Q: What does HSE06 give for a (11-20)-oriented ordered Rb₂Se₀.₅Te₀.₅ surface in R-3m (slab thickness = 8.7 Å)?
A: The ionisation energy is 3.91 eV.

Task: estimate the GGA-PBEsol result for a (10-10)-oriented Cl₆CrNaTl₂ surface in P-3m1 (slab thickness = 6.0 Å).
Answer: ionisation energy 5.66 eV

Task: estimate the r2SCAN+D4 result for a 2D form of Al₂S₂Se in C2/m (2 layers thick).
Answer: ionisation energy 6.16 eV

Task: estimate the mBEEF result for a 2D form of ordered HfSe₁.₅Te₀.₅ in Pm (2 layers thick) (remark: doubtful).
Answer: ionisation energy 5.37 eV

Q: What does HSE06 give for a (110)-oriented cubic F₆GeK₂ surface (slab thickness = 11.6 Å)?
A: The ionisation energy is 10.19 eV.

Task: estimate the HISS+SOC result for a (11-20)-oriented Cd₂Se₃TeZn₂ surface in R3m (slab thickness = 6.3 Å).
Answer: ionisation energy 6.19 eV

Task: estimate the r2SCAN+rVV10 result for a (010)-oriented AsBaF surface in C2/m (slab thickness = 8.9 Å).
Answer: ionisation energy 2.53 eV

Task: estimate the HISS result for a (11-20)-oriented BaSb₂Th surface in R-3m (slab thickness = 9.2 Å).
Answer: ionisation energy 3.96 eV

Q: What does r²SCAN give for the (110) surface of SrGaP in Pnma (7.7 Å film)?
A: The ionisation energy is 3.07 eV.

Task: estimate the vdW-DF2 result for a (100)-oriented HKPd surface in Cmcm (slab thickness = 8.2 Å).
Answer: ionisation energy 3.64 eV

Task: estimate the LDA result for a (010)-oriented Al₃As₃InSb surface in Cm (slab thickness = 4.2 Å).
Answer: ionisation energy 5.53 eV

Q: What does r2SCAN+SOC give for a (110)-oriented HfS₃SeSn surface in Imm2 (slab thickness = 15.6 Å)?
A: The ionisation energy is 6.27 eV.